Simulation summary

When tetragonal Y-Au compound YAu₂ (I4/mmm, tetragonal) (on the lattice of ScAu2) is calculated with DFT-PBEsol, the wavenumber of the lowest-lying optical phonon at the Brillouin zone centre (negative if imaginary) is 116.2 cm⁻¹.
We ran WC on trigonal TaVCN (P3m1, trigonal) (on the lattice of TaNbCN) and found that its N(E) within ~0.2 eV of EF is 0.865 states/eV per atom, its mean magnitude of the group velocity on the Fermi surface is 2.389 10⁵ m/s, its spin polarization P close to the Fermi level is -1.73 % and its largest single-site spin moment (m_max) is 0.662 μ_B.